First-principles data

We ran PET-MAD-S 1.6+D3(BJ) (machine-learned potential) on Ca$_2$LiNSe (P4/mmm) (remark: without LO-TO splitting) and found that its top zone-centre optical mode is 593 cm⁻¹.

When Al$_3$Ba$_3$Ge$_2$SbO$_{14}$ (P321) (on the lattice of Ba3Ga3Ge2SbO14) is calculated with DD-r2SCANH+SOC, the calculated minimum direct energy gap is 7.095 eV.

When MnMgSe$_2$ (Cm) is calculated with PET-OMat-S (machine-learned potential) (remark: not the ground state), the lowest zone-centre optic mode frequency (negative when imaginary) is 44.30 cm⁻¹.

When VPt3 (Pm-3m) (+2% uniaxial strain along [111], other dimensions held) is calculated with PBEsol+DMFT, the calculated band-gap energy is 0.0 eV.

We ran DFT (PBEsol) on AlHg$_2$AgTe$_4$ (I$\bar{4}$2m) and found that its modulus of rigidity (Hill average) is 15.61 GPa, its Hill Young's modulus E$_H$ is 42.05 GPa, its C11 is 59.25 GPa, its C12 is 39.18 GPa, its C13 is 39.47 GPa and its C33 is 56.50 GPa.

When Ga2NSb (Pmc21) (at 4 GPa) is calculated with HSE06 hybrid DFT, the calculated band-gap energy is 0.0 eV.

We ran r2SCAN meta-GGA on CuBaF$_4$ (P4/mbm) and found that its formation energy is -3.0 eV/atom.

When Co$_3$Ge (Pm$\bar{3}$m) is calculated with r2SCAN meta-GGA (remark: doubtful), the V/N is 12 Å3/atom.

When V$_2$ZrBaO$_8$ (P$\bar{3}$m1) is calculated with HISS+SOC, the lowest zone-centre optic mode frequency (negative when imaginary) is 15.71 cm⁻¹.

When FeS2 (cubic, Pa-3) is measured, the Debye temperature is 630 K (calorimetric). We ran DFT (PBEsol) on marcasite FeS2 (Pnnm) and found that its elastic-constant Debye temperature T$_D$ is 727.9 K.

We ran DFT (PBEsol) on TaVS5 (P-1) and found that its N(E) within ~0.4 eV of E$_F$ is 0.509 states/eV per atom.

We ran DFT (PBEsol) on ordered Hg$_{0.2}$Zn$_{0.8}$Se$_{0.2}$Te$_{0.8}$ (R3m) (remark: doubtful) and found that its average lattice thermal conductivity at room temperature is 2.009 W/mK, its lattice thermal conductivity κ$_L$ along c at room temperature is 0.877 W/mK and its κ$_l$,avg (300 K, no isotope scattering) is 2.049 W/mK.

When Zn$_5$Mg$_2$S$_5$Te$_2$ (R3m) is calculated with r2SCAN meta-GGA, the density ρ is 4.086 g/cm³, the mean nearest-neighbour distance is 2.418 angstrom, the cell parameter a is 4.025 angstrom, the length of lattice vector c is 68.75 angstrom and the average distance from the Mg site to its 4 nearest neighbors is 2.451 angstrom.

We ran HSE06 hybrid DFT on Sc2Cu2S2TeSe (Cm) and found that its density ρ is 4.789 g/cm³, its mean nearest-neighbour distance is 2.441 angstrom, its cell parameter a is 14.29 angstrom, its b-axis lattice constant is 3.831 angstrom, its length of lattice vector c is 6.749 angstrom and its lattice parameter β (conventional cell) is 113.7 °.

When Au3Cu5 (Cmmm) (+2.4% biaxial strain in the (001) plane, other dimensions held) is calculated with HISS+SOC, the N(E) within ~0.2 eV of E$_F$ is 0.217 states/eV per atom, the strain energy is 13.88 meV atom⁻¹ and the average in-plane stress (σ$_{xx}$ + σ$_{yy}$)/2 (tensile > 0) is 6.136 GPa.

When MgNaKSiS$_4$ (I222) is calculated with r2SCAN+D3(BJ)-ATM, the one-third of the trace of the high-frequency dielectric tensor is 4.019 and the zero-frequency electronic refractive index (directional average) is 2.005.